Calculated properties

r2SCAN meta-GGA gives C on Si's site next to interstitial H in 4H-SiC (space group P63mc) (4H polytype, charge 0, Cs symmetry, atom: the defect's H, with 1 C as neighbours) an Einstein frequency along the stiffest axis (all other atoms fixed) of 2717 cm-1, a ν̃_E (intermediate-stiffness axis, all other atoms fixed) of 951 cm-1 and a ν̃_E (softest axis, all other atoms fixed) of 930 cm-1. r2SCAN molecular dynamics predicts that one impact of a neutral 25 eV Cl atom on bare W(110) (incident along the normal, aimed at a point 0.1 Å from the highest W atom, on a line that passes 0.10 Å from W at the top and 1.48 Å from W 2.1 Å below the top, slab at 0 K, depths below the host's highest atom, negative above it) (remark: one trajectory, not a mean) has an instantaneous penetration depth of the projectile at 34.3 fs of -2.36 Å and an instantaneous penetration depth of the projectile at 41.3 fs of -2.98 Å. r2SCAN meta-GGA predicts that a Zn atom (bonded to 4 O; 3.37 Å from the defect) at interstitial H (charge -1; as H on metal; nearest metals Ga at 1.6 Å, Zn at 2.4 Å, Ga at 3.3 Å, Zn at 3.4 Å and Zn at 3.5 Å) in amorphous InGaZnO$_4$ with a low mass density of 4.75 g cm⁻³ (remark: not checked against measurements; a learned potential made the glass; usually not the lowest form at this charge; without the cell's charged background, about 0.2 eV higher per unit of positive charge; with the core hole its sign may differ) has an initial-state Zn 1s binding energy relative to the average for zinc in the defect-free film of 0.08 eV and a change in the atom's initial-state Zn 1s binding energy on introducing the defect of -0.20 eV. DFT (PBEsol) gives monoclinic (P21/c) HfO2 with Y on 12.5% of the cation sites and Ta on 12.5% of the cation sites (stress-free, one quasi-random Hf24Y4Ta4O64 cell) a mean static relative permittivity at constant strain of 19.3, a lowest principal clamped static permittivity ε^S of 15.6, an intermediate principal low-frequency dielectric constant at constant strain, ionic plus electronic of 20.0 and a largest principal static dielectric constant at fixed strain of 22.2. B2GP-PLYP-D3(BJ)//ωB97X-D3(BJ) gives gas-phase dissociative attachment (e + TiCl$_3$(NSi$_2$H$_6$) → NSi$_2$H$_6$ + TiCl$_3$⁻) (remark: not checked against measurements) a thermodynamic threshold (T = 0 K) of 2.12 eV. BEEF-vdW on rescaled rev-vdW-DF2 geometries predicts that Si-terminated C54-TiSi$_2$(111) with one Ti atom 4.7 Å below the surface replaced by B (lattice constants ordered a < b < c, boron displaced from the site upon relaxation) (remark: the same calculation in rev-vdW-DF2 missed its lab check on pure metals; the clean surface is partly reconstructed; metastable, as the impurity lies lower away from the site) has a formation energy of substitutional B at the Ti site relative to BH$_3$(g) − 3/2 H$_2$(g) and Ti(s) of 3.93 eV. ωB97M-V//ωB97X-D3(BJ) predicts that gaseous Ge(SH) (name: (sulfanyl)germanium) has an energy of the optimised cation relative to the vertically ionised molecule of -0.06 eV and an anion relaxation energy (E$_{relaxed}$ − E$_{neutral}$ geometry) of -0.17 eV. transition-state theory on r2SCAN+rVV10 gives the reaction Mo(CO)6 → Mo(CO)5* + CO at a full inhibitor layer of 2,2,6,6-tetramethyl-3,5-heptanedione (enol) (bound by Hthd + OH* → C11H19O2* + H2O; 1.8 per nm²), less one molecule per cell, on amorphous Al$_2$O$_3$ with 7.2×10¹⁴ OH/cm² (lateral cell area 1.11 nm², under 10 Pa of gas) (remark: not checked against measurements; one patch of a glass that a learned potential made; the slab has a lower form; with estimated vibrations) an Arrhenius activation energy of the reaction from the adsorbed state at 250 °C of 1.12 eV, a log10 of the forward prefactor in s⁻¹ at 250 °C, with the adsorbed state as the initial state of 11.8, a log10 of the forward rate constant from the adsorbed state (s⁻¹) at 250 °C of 0.9, a log10 of the backward rate constant (s⁻¹) at 250 °C of 6.0 and a log10 of the fraction of impinging molecules that react at 250 °C of -9.4. r2SCAN meta-GGA gives tetragonal (P42/nmc) Hf$_{0.25}$Zr$_{0.75}$O$_2$ doped with 6.25 at.% Ge (cation basis) (stress-free, Zr$_{23}$Hf$_7$Ge$_2$O$_{64}$ SQS supercell, one configuration) (remark: the same calculation in r2SCAN+rVV10 missed its lab check) an energy relative to the polar orthorhombic Pca2_1 phase of -4.6 meV per formula unit. DFT-LDA predicts that wurtzite-type GaN with lutetium substituted on 33.3% of the cation sites ((0001) film, -1% biaxial strain, one Ga$_{32}$Lu$_{16}$N$_{48}$ SQS) (remark: not checked against measurements) has a piezoelectric coupling coefficient k$_t$^2 of 7.3 %. DFT (PBEsol) gives Ga segregated at the Σ5 (210)[001] symmetric tilt grain boundary in fcc Al (one impurity atom per 0.89 nm²) (remark: only its sign in r2SCAN was checked against measurements) a solute-induced change in the work of separation per solute atom in the Rice-Wang model, lowest-energy site on either fracture surface (negative = embrittling) of -0.23 eV. r2SCAN meta-GGA gives interstitial hydrogen near the interface between amorphous HfO$_2$ and the underlying amorphous InGaZn$_4$O$_7$ (z = 3.4 Å into a-InGaZn$_4$O$_7$ (z = 0 at interface 1), nearest bonded atoms 1 O at q = +1 and 2 Zn at q = -1) (remark: one site in one model; one charge is only metastable; a charge may be bound only by the small cell; the same calculation in HSE06 missed its lab check) a +1/0 trap level above the valence band edge of amorphous InGaZn$_4$O$_7$ of 4.21 eV. rev-vdW-DF2//PBE0-D3(BJ) predicts that the gas-phase reaction Al(CH3CH(CH2)CH3)2Cl → Al(CH3CH(CH2)CH3)Cl + CH3CH(CH2)CH3 (remark: not checked against measurements) has a ΔH$_{rxn}$ at 298 K of 304.4 kJ mol⁻¹. transition-state theory on optB88-vdW//r2SCAN+rVV10 predicts that the reaction BuSH → SBu* + H* (by S-H scission; BuSH = butanethiol) on amorphous MoO$_3$ with 4.1 OH/nm² (model of the native oxide on Mo) (lateral cell area 1.46 nm², under 10 Pa of gas) (remark: r2SCAN+rVV10 missed its lab check on sticking probabilities; an upper limit; from a constrained structure, not a true saddle; one patch of a glass that a learned potential made; other bonds change too; the product can fall back, so it assumes a further step that takes 1 s; with estimated vibrations) has a base-10 logarithm of the per-site net rate in s⁻¹ at 150 °C, assuming no competing reactions of -12.5, a base-10 logarithm of the per-site net rate in s⁻¹ at 250 °C, assuming no competing reactions of -12.9, a base-10 logarithm of the per-site net rate in s⁻¹ at 350 °C, assuming no competing reactions of -13.1 and a base-10 logarithm of the per-site net rate in s⁻¹ at 450 °C, assuming no competing reactions of -13.3. optB86b-vdW predicts that a 5-layer stack of GaSe in AbbA CaaC AbbA CaaC AbbA stacking (stacking sequence read from the bottom up, capital letters denote anions) (remark: not checked against measurements) has an a (fixed at the monolayer value) of 3.773 Å, an interlayer binding energy per interface of 18.74 meV/Å^2, a dipole potential step (upper vacuum relative to lower vacuum) of 0.0 mV and an out-of-plane 2D polarization (positive upward) of 0.000 pC/m. r2SCAN meta-GGA gives 4H-SiC:Bi (P63mc, [Bi] = 1.3×10²¹ cm⁻³, 2.78% of Si sites) (neutral impurity under periodic boundary conditions, cubic-like (k) site surrounded by 4 C, site-symmetry group 3m, cell held at the undoped r2SCAN lattice, without spin-orbit coupling) (remark: not checked against measurements; another form is close in energy, and other methods may prefer it; its carriers are neither clearly free nor bound) a VBM energy of the doped crystal relative to the pristine VBM, after alignment at the host cores of -0.023 eV, a retained spectral weight at the valence band maximum (VBM) of 95 %, a Bi-projected weight of the valence-band edge of 1.8 %, a ΔE$_C$ on doping (host-core aligned) of -0.146 eV, a Bloch character retained by the conduction band edge of 90 % and a Bi share of the CB edge of 15 %. binary-encounter-Bethe (BEB) theory on Hartree-Fock orbitals with an ωB97M-V threshold predicts that gaseous CF2Cl2 (name: dichlorodifluoromethane) (remark: not checked against measurements) has a total ionisation cross section σ$_{ion}$ for 15 eV electrons of 0.487 Å², a total ionisation cross section σ$_{ion}$ for 20 eV electrons of 2.05 Å², a total ionisation cross section σ$_{ion}$ for 30 eV electrons of 4.84 Å², a total ionisation cross section σ$_{ion}$ for 50 eV electrons of 7.67 Å², a total ionisation cross section σ$_{ion}$ for 70 eV electrons of 8.60 Å² and a total ionisation cross section σ$_{ion}$ for 100 eV electrons of 8.76 Å². r2SCAN-D4//ωB97X-D3(BJ) gives gaseous TaH2F (name: fluorodihydridotantalum) (remark: not checked against measurements; a ground state's spin is unsure) an EA_ad of 0.73 eV and a VDE of the anion of 1.11 eV. r2SCAN on r2SCAN+rVV10 geometries predicts that the adsorbed product of the step O-H* + O-Hf(NEtMe)3* → (O)2Hf(NEtMe)2* + HNEtMe (earlier: Hf(NEtMe)4 binds at O-H and loses NEtMe as HNEtMe) on Si(100)-(2×1) slab with one OH at the same end of every dimer in a row and one H at the opposite end (surface coverage 0.85 nm⁻²) (remark: the product may have lower forms) has a change in vacuum level on adsorption (after minus before) of -0.35 eV. HSE06-D3(BJ)//r2SCAN+rVV10 with a ωB97M-V cluster correction gives the etch step (*O)3Si(NH2) + HCl(g) → (*O)3SiCl + NH3(g) (HCl replacing NH2) on α-cristobalite SiO2(101) with 4.9 single silanols per nm² (1.63 nm² cell) (remark: r2SCAN+rVV10 missed its lab check on barriers; a higher saddle may lie on the way; the saddle covers only a later part of the step; the saddle covers only part of the step) a ΔE‡_rev (adsorbed products → TS) of 0.32 eV. PBE0-D3(BJ) gives gaseous NbCl5 a dipole moment of 0.00 D, an energy of the highest occupied molecular orbital of -9.15 eV, a theoretical E$_{LUMO}$ − E$_{HOMO}$ of 4.86 eV, a ZPE of 17.7 kJ mol⁻¹, an absolute entropy at 298 K (standard state) of 394 J/(mol K) and a strongest infrared absorption peak, harmonic wavenumber of 438 cm-1. r2SCAN+rVV10 predicts that rock salt AlN with Zn on 25% of the cation sites and Ta on 12.5% of the cation sites (stress-free, one quasi-random Al30Zn12Ta6N48 cell) has an ECN of N of 5.7 and a mean bond distance of N to its bonded neighbours of 2.071 Å. ωB97M-V//r2SCAN+rVV10 gives the reaction O-H* + Ta(NMe2)5 → O-Ta(NMe2)4* + HNMe2 (first ligand exchange) on a-Ta$_2$O$_5$ surface, OH coverage 4.7 nm⁻² (surface cell area 1.27 nm²) (remark: r2SCAN+rVV10 missed its lab check on barriers; no saddle was found; one patch of a glass that a learned potential made; the barrier from the intact adsorbed state is unknown) a ΔE‡_overall, largest rise from any state to a subsequent one, desorption step included of 1.05 eV. r2SCAN meta-GGA gives an O atom (bonded to 4 In; 2.94 Å from the defect) at an O vacancy (charge 0; the missing O was bonded to 2 In and 1 Ga; nearest metals In at 1.7 Å, In at 1.9 Å, Ga at 2.3 Å, In at 3.3 Å and In at 3.7 Å) in amorphous In-Ga-Zn-O (In:Ga:Zn = 3:1:2) (remark: such values missed their lab check; a learned potential made the glass; it may ionize in a larger cell; the sign means little, as η is near 1) a ¹⁷O QCC (C_Q) of 1.91 MHz and an EFG asymmetry parameter η of 1. RPBE ΔSCF on r2SCAN+rVV10 geometries gives a Br atom (bonded to 3 Cu of the surface) of reacted BrF3 (split into Br (on Cu) and 3 × F (on Cu)) on bare Cu(111) (coverage 1.14 per nm²) (remark: not checked against measurements; other products may be lower) a ΔE$_B$(Br 3d5/2) relative to Br bound to 3 F in BrF$_3$(g), with the adsorbate-free work function φ added to the Fermi-referenced E$_B$ of -8.38 eV. HSE06 hybrid DFT predicts that strontium-doped tetragonal HfO$_2$ (space group P42/nmc) with Sr on 6.25% of its cation sites and compensating vacancies on 3.12% of its O sites (stress-free, Hf$_{30}$Sr$_2$O$_{62}$ SQS supercell, one configuration) (remark: not checked against measurements; the tetragonal cell is distorted, and is tetragonal only on average) has an ε$_∞$ (mean) of 4.33. B2GP-PLYP-D3(BJ)//ωB97X-D3(BJ) predicts that dissociative electron capture by gaseous WHCl$_2$ to give WHCl + Cl⁻ (remark: not checked against measurements) has a thermodynamic threshold (T = 0 K) of 1.06 eV. rev-vdW-DF2 gives an adlayer of CH3 on Si-terminated NiSi2(111) (1.15 nm² cell) (remark: may be far too high, as forms that rebuild the surface were set aside) a φ (coverage 10.4 nm⁻²) of 3.72 eV and an average QTAIM (Bader) charge per adsorbate at 10.4 nm⁻² of -0.54 e. transition-state theory on PBEsol gives a single Ru adatom at an A step (with a square microfacet), with In in every third site of its edge, of Ru(0001) (remark: the same calculation in r2SCAN+rVV10 missed its lab check on barriers; the adatom is metastable, as it's lower once it enters or rearranges the surface; the added element's arrangement is assumed; the prefactor is assumed, and may be tenfold off) a Γ$_{ex}$ per path for step descent at 25 °C of 8100 s⁻¹, a Γ$_{ex}$ per path for step descent at 100 °C of 430000 s⁻¹, a Γ$_{ex}$ per path for step descent at 250 °C of 4.1e+07 s⁻¹ and a Γ$_{ex}$ per path for step descent at 400 °C of 5.1e+08 s⁻¹. transition-state theory on RPBE//r2SCAN+rVV10 predicts that the reaction Ge2H6(g) → Ge2H5* + H* (dissociative adsorption; Ge2H5 goes to the Ge atom and H to the Si atom) at the two atoms of one dimer (bare Si and bare Ge) on otherwise hydrogen-terminated Si(001) 2x1 surface (surface cell area 2.36 nm²) (remark: r2SCAN+rVV10 missed its lab check on barriers) has a decadic logarithm of the rate per available site in 1/s, from the gas phase over the barrier, at 1 Torr and 400 °C of -1.8, a decadic logarithm of the rate per available site in 1/s, from the gas phase over the barrier, at 1 Torr and 600 °C of -1.0, a decadic logarithm of the rate per available site in 1/s, from the gas phase over the barrier, at 1 Torr and 800 °C of -0.5 and a decadic logarithm of the rate per available site in 1/s, from the gas phase over the barrier, at 1 Torr and 1000 °C of -0.1. scalar-relativistic Hartree-Fock gives a single gas-phase pair of neutral Si and I atoms (state: lowest found, energy reference: free atoms) (remark: not checked against measurements) a pair potential V(r) at r = 0.25 Å of 7887.1 eV, a pair potential V(r) at r = 0.3 Å of 5269.8 eV, a pair potential V(r) at r = 0.35 Å of 3641.8 eV, a pair potential V(r) at r = 0.4 Å of 2568.8 eV, a pair potential V(r) at r = 0.45 Å of 1864.3 eV and a pair potential V(r) at r = 0.5 Å of 1392.3 eV. detailed balance with unit sticking on r2SCAN+rVV10//rev-vdW-DF2 gives HCl adsorbed on Al/Co-terminated CoAl(110) (remark: the same calculation in rev-vdW-DF2 missed its lab check on binding energies; the slab's lower magnetic state isn't used) a log10 k$_{des}$(200 °C) in s⁻¹ of 11.4, a log10 k$_{des}$(300 °C) in s⁻¹ of 11.8 and a log10 k$_{des}$(400 °C) in s⁻¹ of 12.0.